When Sn2SSe3 [P-3m1] (under biaxial strain of +3% in the (0001) plane, other dimensions fixed) is calculated with PBE0@PBE, the calculated smallest direct gap is 1.688 eV.

When InAlO3 [R3c] is calculated with GW (G0W0 from PBE), the calculated smallest direct gap is 3.828 eV.

When titanium(IV) oxide (anatase) (+2.4% (001) biaxial strain) is calculated with DFT (PBEsol), the calculated smallest direct gap is 2.313 eV. When unstrained TiO2 (anatase, I41/amd) is measured, the smallest direct gap is 3.5 eV.

We ran DFT (PBEsol) on GaInAlN3 [Imm2] and found that its calculated smallest direct gap is 1.259 eV.